Calculated properties

Compound  System  Method  Remark  Log10 of the desorption rate constant in s⁻¹ (200 °C)  Log10 of the desorption rate constant in s⁻¹ (300 °C)  Log10 of the desorption rate constant in s⁻¹ (400 °C)
Ni(iPr-amd)2 adsorbed on Al-terminated Ni2Al3(10-11)  iPr-amd: N,N'-diisopropylacetamidinate  detailed balance with unit sticking on rev-vdW-DF2  this method missed its lab check on binding energies; some starts fell apart, so it may be short-lived  -32.2  -22.7  -16.0